First-principles data

Q: What does r2SCAN + T-matrix and Boltzmann transport give for V on Ga's site in ZnInGaO4 (R3m) (ordered model, charge +2, no free-carrier scattering, 1e20 defects/cm³, averaged over directions) (remark: this method missed its lab check on dopants that give free carriers; the defect's scattering is probably a little low; the real, disordered material conducts heat much less well)?
A: The κph at T = 200 K is 37.9 W/mK, the κph at T = 400 K is 16.1 W/mK and the κph at T = 600 K is 10.3 W/mK.

Q: What does r²SCAN give for interstitial copper (Cu_i) diffusion in tetragonal Mo2N (dimolybdenum nitride) (I41/amd) (remark: not checked against measurements; the host's order may not be its lowest; the perfect host can distort, which makes this less sure; a lower, rearranged form of the interstitial may be missing)?
A: The migration energy for three-dimensional diffusion is 2.49 eV and the dissolution energy of Cu at the rate-limiting saddle point (reference: bulk copper) is 5.25 eV.

Task: estimate the DD-r2SCAN result for lanthanum at the hafnium position in zircon-type hafnium(IV) silicate (lowest-energy configuration for each charge state) (remark: not checked against measurements).
Answer: ΔV_rel (q = -1, EF = EV) 18.0 Å3, charge-state -1 relaxation volume, Fermi level pinned to the conduction band edge 14.1 Å3, dE_f/dε_∥ ((001) biaxial strain, tension positive, charge state -1, EF = E_VBM) -381 meV/% and first derivative of the defect formation energy with respect to tensile strain, [100] uniaxial stress, q = -1, Fermi level pinned at the top of the valence band -181 meV/%

Q: What does rev-vdW-DF2//r2SCAN+rVV10 give for the reaction C4H12NSi* + H2 → C4H13NSi + H* at a full inhibitor layer of bis(dimethylamino)dimethylsilane (bound by SiMe2(NMe2)2 + H* → SiC4H12N* + C2H7N; 2.0 per nm²) on β-Si3N4(0001) surface terminated with 6.0 OH nm⁻² and 6.0 NH nm⁻² (1.50 nm² supercell) (remark: r2SCAN+rVV10 missed its lab check on layers' densities and losses; the slab has a lower form)?
A: The surface reaction barrier starting from the adsorbed state is 2.55 eV, the apparent activation energy relative to the separated reactants is 2.50 eV, the ΔE, separated reactants → adsorbed products is 1.03 eV, the reaction energy to the fully separated products, referenced to the separated reactants is 1.53 eV and the E_des of the gaseous product is 0.50 eV.

Q: What does RPBE//rev-vdW-DF2 give for hfac* + NH3* → Hhfac* + NH2* on Ir(111) (Hhfac: hexafluoroacetylacetone (enol), hfac: hexafluoroacetylacetonate) (remark: not checked against measurements)?
A: The reaction energy for separately adsorbed reactants and products is 0.36 eV.

Task: estimate the ωB97M-V/SMD//B3LYP-D4 result for the aqueous cleavage of the Si-Si bond of Si(SiH3)F2-SiH3 (a cluster model of silicon) by HF (no further explicit waters, etchant at 1 mol/L, direct path with no adduct) (remark: this method missed its lab check).
Answer: free energy of activation ΔG_act (25 °C, max. rise from reactants or any prior minimum) 164.1 kJ mol⁻¹, common logarithm of the transition-state theory (TST) rate per bond per second in 1 molar etchant at 25 °C -16.0 and common logarithm of the per-bond second-order rate constant k2 in L mol⁻¹ s⁻¹ (Eyring theory, 25 °C, infinite dilution) -16.0

Task: estimate the harmonic transition-state theory on optB88-vdW//rev-vdW-DF2 result for the splitting of surface-bound WCl into adsorbed tungsten and chlorine atoms on Si-terminated tetragonal WSi2(112) (remark: the same calculation in rev-vdW-DF2 missed its lab check on barriers).
Answer: log10(k1/s⁻¹), forward step, T = 200 °C -2.2, log10(k1/s⁻¹), forward step, T = 300 °C 0.3, log10(k1/s⁻¹), forward step, T = 400 °C 2.1 and log₁₀(k_−1/s⁻¹), reverse step, per site with θ = 1 for each reacting adsorbate, T = 300 °C 8.9

Q: What does r2SCAN+rVV10 give for monoclinic HfO2, space group P21/c, doped with magnesium (3.12% of cation sites) and containing 1.56% compensating oxygen vacancies (on a (001) polar-phase template at -3% epitaxial strain, in its own energetically favored orientation, one Hf31MgO63 quasirandom configuration)?
A: The monoclinic cell angle is 97.8 deg, the V/N_cation is 32.84 Å3 and the average in-plane normal stress, (σ1 + σ2)/2, tension positive is -14.8 GPa.

Q: What does optB88-vdW//rev-vdW-DF2 give for adsorbed SiCl2F on Si-terminated tetragonal MoSi2(112) (remark: the same calculation in rev-vdW-DF2 missed its lab check)?
A: The ΔEf [HF(g)/SiH4(g)/HCl(g)/H2(g) reference] is -4.03 eV.

Task: estimate the HSE result for an interstitial O2 molecule in amorphous Ga2O3 (remark: a learned potential made the glass; not checked against measurements, and a related check on crystals missed).
Answer: site-to-site standard deviation of the 0/-2 thermodynamic transition level (sites beside voids) 0.26 eV, site-to-site standard deviation of the 0/-1 thermodynamic transition level (sites beside voids) 0.43 eV and site-to-site standard deviation of the -1/-2 thermodynamic transition level (sites beside voids) 0.38 eV

Q: What does HSE give for copper at the aluminum position in rhombohedral aluminum trifluoride (using elemental reference phases for the atomic chemical potentials) (remark: not checked against measurements)?
A: The defect formation energy with EF halfway between the VBM and CBM is 7.97 eV, the ground-state defect charge for EF − EV = Eg/2 is -1 e, the formation energy in the 0 charge state with the Fermi level at the valence band maximum is 9.26 eV, the formation energy in the -1 charge state with the Fermi level at the valence band maximum is 13.23 eV and the formation energy in the -2 charge state with the Fermi level at the valence band maximum is 22.57 eV.

Task: estimate the PBE0-D3(BJ) result for the gas-phase reaction Mn(CF3)(CO)5 → Mn(CO)5 + CF3.
Answer: R(Mn-C_LG) in the reactant, LG = leaving group 2.085 angstrom, total Wiberg-Mayer bond index to the leaving ligand 0.50, relaxed force constant (1/compliance constant) of the scissile bond 161 N/m, q_Bader(leaving ligand) in the reactant -0.48 e and vertical electronic dissociation energy (unrelaxed fragments) 267 kJ mol⁻¹

Task: estimate the RPBE on rescaled r2SCAN geometries result for an unsupported (110) film with a thickness of 1.12 nm, made of cubic Mo (molybdenum) (Im-3m) (5 layers of atoms, upper face decorated with ordered chlorine adatoms (7.1 nm⁻²), J ∥ [1-1-1], T = 300 K) (remark: not checked against measurements; the adsorbed atoms are so close that they probably repel and overlap).
Answer: ballistic conductance divided by width (Gb/W) 13.9 G₀/nm, G_ballistic/A 0.963 ×10¹⁵ S/m², ballistic conductance per unit area normalised by its bulk value 0.788, electrical conductivity normalized to the bulk value for the same constant relaxation time 0.546 and ballistic conductance relative to the clean film along the same crystal direction 0.709

Q: What does r2SCAN with HSE06 band edges give for arsenic at an interstitial site in alpha-quartz germanium oxide (P3121) (using elemental reference phases for the atomic chemical potentials) (remark: a lower state may be missing; not checked against measurements)?
A: The defect formation energy with EF halfway between the VBM and CBM is 2.23 eV and the ground-state defect charge for EF − EV = Eg/2 is 1 e.

Task: estimate the B2GP-PLYP-D3(BJ)//ωB97X-D3(BJ) result for the gas-phase electron-impact dissociative ionization GeH3(OH) + e⁻ → OH⁺ + GeH3 + 2e⁻ (remark: not checked against measurements).
Answer: thermochemical onset at 0 K 17.17 eV

Task: estimate the rev-vdW-DF2 result for the reaction Al(CH3CH(CH2)CH3)3F* → Al(CH3CH(CH2)CH3)2F* + CH3CH(CH2)CH3* on Al-terminated γ-TiAl(110).
Answer: Al–C distance in the transition state, breaking bond 3.09 angstrom, transition-state imaginary-mode wavenumber with immobile slab atoms, sign dropped 48 cm-1, net adsorbate charge at the transition state from Bader analysis -0.95 e and ZPVE correction to the forward barrier height 0.00 eV

Q: What does scalar-relativistic r2SCAN give for a free pair of neutral boron and antimony atoms (lowest electronic state found, unrestricted calculation)?
A: The ⟨S^2⟩ at 1.5 Å separation is 0.00, the ⟨S^2⟩ at 1.6 Å separation is 0.00, the ⟨S^2⟩ at 1.8 Å separation is 2.02 and the ⟨S^2⟩ at 2 Å separation is 2.02.

Q: What does r²SCAN give for interstitial tungsten (W_i) diffusion in GaN (gallium mononitride) (path: the lowest for long-range travel within one plane, charge +3) (remark: the supercell may bias an open shell's anisotropy; not checked against measurements)?
A: The strain derivative of the migration barrier for biaxial strain in the (001) plane (tensile positive) is -67 meV/%, the lower limit over orientations of the slope of hopping barrier versus tensile strain, uniaxial loading along [100] is -75 meV/% and the upper limit over orientations of the slope of hopping barrier versus tensile strain, uniaxial loading along [100] is 48 meV/%.

Task: estimate the r2SCAN+rVV10 result for the etch step (*Si)(*SiH)2SiH + CF2(g) → (*SiH)2SiH-CF2-*Si (CF2 inserting into the Si-Si back bond) on Si(110) with a single hydrogen atom chemisorbed on each first-layer silicon atom (1.25 nm² surface cell).
Answer: length of the new Si-C bond in the product (shorter of two) 1.90 Å and length of the new Si-C bond in the product (longer of two) 1.99 Å

Q: What does r²SCAN give for an In atom (bonded to 6 O at 2.18 to 2.38 Å) in amorphous In-Ga-Zn-O (In:Ga:Zn = 1:1:4) (defect-free quenched configuration #2) (remark: such values missed their lab check, which had only other elements; a learned potential made the glass)?
A: The QCC C_Q for In-115 is 235 MHz and the quadrupolar asymmetry parameter ηQ is 0.25.

Q: What does r2SCAN+rVV10 give for lutetium-doped ZrO2 in the polar Pca2_1 phase, Lu on 6.25% of cation sites with compensating V_O on 1.56% of O sites (σ = 0, Zr30Lu2O63 SQS (one configuration), homogeneous P reversal through P4_2/nmc) (remark: this method missed its lab check; real films switch at far lower fields)?
A: The intrinsic Ec from the steepest slope of the path (forward) is 7.9 MV/cm and the intrinsic coercive field from the maximum slope of the switching path, backward is 6.8 MV/cm.

Task: estimate the ωB97M-V//ωB97X-D3(BJ) result for the gas-phase ligand exchange SiH3N(CH3)2 + Zn(C2H5)2 → SiH3CH2CH3 + Zn(N(CH3)2)(C2H5) (remark: not checked against measurements).
Answer: ΔrH(298 K) 12.1 kJ mol⁻¹, Gibbs free energy change for the reaction at 100 °C and 1 bar 11.1 kJ mol⁻¹, Gibbs free energy change for the reaction at 200 °C and 1 bar 10.9 kJ mol⁻¹, Gibbs free energy change for the reaction at 300 °C and 1 bar 10.7 kJ mol⁻¹ and Gibbs free energy change for the reaction at 400 °C and 1 bar 10.5 kJ mol⁻¹

Q: What does PBEsol on rescaled r2SCAN geometries give for a free-standing [110] NW (diameter 0.96 nm) of tetragonal NbAs (niobium monoarsenide) (I41md) (modeled as a periodic Nb10As10 cell of 20 atoms) (remark: partly reconstructed from the ideal cut)?
A: The N(EF) is 0.648 states/(eV atom).

Q: What does LAK on r2SCAN geometries give for a Zn atom (bonded to 3 O; 2.82 Å from the defect) at interstitial H (charge -1; as a hydroxyl; nearest metals In at 2.6 Å, In at 2.7 Å, Zn at 2.8 Å, Ga at 2.8 Å and Zn at 3.2 Å) in amorphous In-Ga-Zn-O (In:Ga:Zn = 2:1:1) (remark: such values missed their lab check; a learned potential made the glass; it may ionize in a larger cell; metals trap two of the electrons, and in HSE06 such forms are almost never as stable as charge +1)?
A: The ⁶⁷Zn quadrupolar coupling constant C_Q is 48.9 MHz.

Q: What does HSE06 (partly with r2SCAN force constants) + T-matrix and Boltzmann transport give for gallium at the tin position in rutile tin(IV) oxide (P42/mnm) (-1 charge state, excluding phonon scattering by free carriers, isotropic average) (remark: the same calculation in r2SCAN missed its lab check on dopants that give free carriers; the defect's scattering is probably a little low)?
A: The phonon thermal conductivity at room temperature and a defect density of 1 × 10¹⁷ cm⁻³ is 47.7 W/mK, the κL at room temperature with 1 × 10¹⁸ defects/cm³ is 47.7 W/mK, the κL at room temperature with 1 × 10¹⁹ defects/cm³ is 47.3 W/mK, the lattice heat conductivity for 1 × 10²⁰ defects per cubic centimetre at room temperature is 43.8 W/mK and the 300 K lattice thermal conductivity at a defect density of 1E21 cm-3 is 28.8 W/mK.

Task: estimate the a collision-limit estimate on CCSD(T)//PBE0-D3(BJ) result for the gas-phase reaction Sn(NMe2)3 → Sn(NMe2)2 + NMe2 (remark: not checked against measurements).
Answer: log10 of the upper-bound first-order rate constant (s⁻¹) in the high-pressure limit at 200 °C 10.6 and log10 of the upper-bound first-order rate constant (s⁻¹) in the high-pressure limit at 300 °C 12.1

Q: What does PBE0-D3(BJ) give for the gas-phase reaction [BaEt2]2 → 2 BaEt2 (remark: not checked against measurements)?
A: The ΔH_298K of dissociation is 196.6 kJ mol⁻¹ and the ΔS of reaction at T = 298 K and p = 1 bar is 211 J/(mol K).

Q: What does PBE0-D3(BJ)//ωB97X-D3(BJ) give for the gas-phase dissociative electron attachment e⁻ + InMe3(C2H4) → InMe2(C2H4) + CH3⁻ (remark: not checked against measurements)?
A: The thermochemical onset at 0 K is 2.56 eV.

Task: estimate the r²SCAN result for the fluorine vacancy complexed with oxygen at the fluorine position in cubic CaF2 (calcium difluoride) (Fm-3m) (charge 0, C2v symmetry, local vibrational mode: the 2nd highest of 3) (remark: may lie within the host's longitudinal optical band).
Answer: fractional contribution of the defect's oxygen atom to the kinetic energy of the mode 0.44, squared amplitude of the normalized mass-weighted eigenvector on a Ca atom 2.27 Å from the defect O 0.03, greater of the fractional contributions to the mode kinetic energy from the 2 Ca neighbours 2.21 Å away from the O of the defect 0.02, lesser of the fractional contributions to the mode kinetic energy from the 2 Ca neighbours 2.21 Å away from the O of the defect 0.02, squared amplitude of the normalized mass-weighted eigenvector on a Ca atom 2.28 Å from the defect O 0.02 and tilt of the defect O atom's oscillation direction away from ⟨110⟩ 15 deg

Task: estimate the HSE result for Ge on B's site in free-standing monolayer h-BN (remark: such sites, shapes and spins missed their lab check).
Answer: total spin magnetisation (q = +1) 0.0 Bohr magnetons, separation between the Ge atom and its closest neighbour, N, for q = +1 1.71 angstrom, q_Bader(Ge), charge state +1 2.11 e, total spin magnetisation (q = 0) 1 Bohr magnetons, separation between the Ge atom and its closest neighbour, N, for q = 0 1.81 angstrom and q_Bader(Ge), charge state 0 1.63 e

Q: What does PBE0-D3(BJ)/SMD//B3LYP-D4 give for the aqueous cleavage of the Si-O bond of SiF3-OH by OH⁻ (3 additional explicit water molecules, 1 M etchant, associative mechanism) (remark: this method missed its lab check)?
A: The relative Gibbs energy of intermediate 3 (adduct, 25 °C, separated reactants = 0) is -29.5 kJ mol⁻¹, the TS4 Gibbs energy ΔG referenced to the separate reactants at 25 °C (Si–O bond rupture) is -28.2 kJ mol⁻¹ and the Gibbs free energy of the product complex relative to the separated reactants at 25 °C is -69.5 kJ mol⁻¹.

Q: What does HISS give for an O vacancy near the interface of amorphous Al2O3 on amorphous In3GaZn2O8 (5.2 Å into the amorphous Al2O3 from interface 2, at a site bonded to 3 Al) (remark: one site in one model; one charge is only metastable; the defect moves or rebonds away from this site; a lower structure may be missing; the same calculation in HSE06 missed its lab check)?
A: The thermodynamic transition level ε(+2/+1) relative to the valence band maximum of amorphous In3GaZn2O8 is 6.06 eV and the thermodynamic transition level ε(+2/0) relative to the valence band maximum of amorphous In3GaZn2O8 is 4.72 eV.